{"formula": "orthorhombic Ge4La3Rh4", "sg": "Immm, No. 71", "case": "r2SCAN structure, axes a < b < c", "xc": "r2SCAN meta-GGA", "mean Fermi velocity [×10⁵ m/s]": 3.81}
{"formula": "β-Si3N4(0001) with 6.0 NH2 and 6.0 NH per nm²", "case": "band of the N-H stretch of hydrogen-bonded NH2 bonded to Hf and Si (the higher in wavenumber of 2 such; one mode per cell) at the reacting site after the step N-HfCl(NH2)2* + NH3 → N-Hf(NH2)3* + HCl (earlier: HfCl4 binds at N-H and loses Cl as HCl, then NH3 replaces the grafted group's Cl with NH2, releasing HCl (twice)), 1.5 nm² cell", "xc": "GGA-PBEsol", "remark": "the product may have lower forms", "mean length of the stretching bonds [Å]": 1.042}
{"formula": "amorphous oxide with a metal composition of In:Ga:Zn = 2:3:1", "case": "O atom (bonded to 2 In, 1 Ga and 1 Zn at 1.88 to 2.31 Å), defect-free, quenched sample 8", "xc": "r2SCAN meta-GGA", "remark": "such values missed their lab check; a learned potential made the glass", "quadrupole coupling C_Q of ¹⁷O [MHz]": 5.56, "field-gradient asymmetry η": 0.30}
{"formula": "gallium mononitride", "case": "Al(Ga)–Mn(Ga) center, charge -1, spin 5/2, about C1 symmetry, nucleus: Ga with 4 N at 1.90 to 1.96 Å, 3.2 Å from the atom with the most spin", "xc": "DD-PBE0 on HSE06 geometries", "quadrupole coupling eQVzz/h of ⁶⁹Ga [MHz]": -12.7, "net spin on the atom (in its Voronoi cell) [electrons]": 0.010}